Calculated properties

With hybrid DFT (HSE06), we obtain for Ba₂CrMn₂P₂O₂ (space group I4/mmm, tetragonal) a calculated lowest direct bandgap of 1.49 eV.
With DFT (r2SCAN), we obtain for ZrTiCr₂Mn₂ (space group Imm2, orthorhombic) an elastic shear modulus of 74 GPa and an elastic modulus (E) of 173 GPa.